First-principles data

Formula  Case  Theory  net Bader charge on the Ni atom [e]  sum of the Bader charges of the ligands [e]  Outward relaxation of the Ni atom [Å]  Shortest bond distance from the Ni atom to the surface [Å]  Number of bonds anchoring the nickel atom to the surface that remain
(10$\bar{1}$4) surface of NiCl$_2$  top Ni atom (originally bonded to 5 Cl) carrying 1 CH3CN, surface unit cell of 1.44 nm²  r²SCAN+rVV10  1.18  0.06  0.24  2.36  5